crystal & symmetry & case & method & remark & energy of substitution [eV] \\
\hline
CaLa2ZrO6 & R3, no. 146 & Ce_La center (site 2 of 2), 1-in-6 replacement & DFT (r2SCAN) & - & 0.2 \\
CuMnRhSe4 & Imma, no. 74 & Sb_Se center (next to 1 Cu, 2 Mn and 1 Rh), 1-in-16 replacement & hybrid DFT (HSE06) & not the ground state; doubtful: it includes the strain energy of another functional's geometry & 1.1 \\